First-principles data

r2SCAN+rVV10 run on fluorinated rutile SnO2(110), with 9.3 F per nm², top Sn atom (originally bonded to 5 O and 1 F) carrying 1 acac (the surface has 1 F fewer), 1.29 nm² cell (remark: sensitive to the slab's thickness) finished: q_Bader(Sn) = 2.64 e, Q_Bader(ligands, total) = -0.51 e, outward relaxation of the Sn atom = -0.02 angstrom, smallest bond length linking the tin atom to the surface = 2.06 angstrom, number of unbroken bonds between the Sn atom and the surface = 5